DFT results

Crystal	Case	Method	Remark	Intrinsic-atomic-orbital (IAO) charge of Hf (ground state) [e]
amorphous HfO2 on monolayer WS2	Hf atom (bonded to 7 O at 2.03 to 2.26 Å; 2.7 Å from the defect's centre; 4.8 Å into the amorphous HfO2 from the interface) at interstitial H (charge +1; 5.8 Å into the amorphous HfO2 from the interface) in a stack	HSE06 on HSE06+D3(BJ) geometries	one small model of the interface	1.55
a-Hf0.5Zr0.5O2/a-SiO2 stack	Hf atom (bonded to 6 O at 1.96 to 2.62 Å; 4.6 Å from the defect's centre; 1.7 Å into the amorphous Hf0.5Zr0.5O2 from the interface) at interstitial H (charge +1; 1.7 Å into the amorphous SiO2 from the interface) in a stack	HSE	one small model of the interface	1.61